r2SCAN meta-GGA gives Si29C31 (Cm) a mass density of 3.23 g/cc, a ΔE vs. competing phases of 53 meV per atom and an E_coh of 6.43 eV per atom.

r²SCAN+rVV10 predicts that Hg3Mo8Se16 (R-3m) has a mass density of 7.25 g/cc, a ΔE vs. competing phases of 22 meV per atom and an E_coh of 4.11 eV per atom.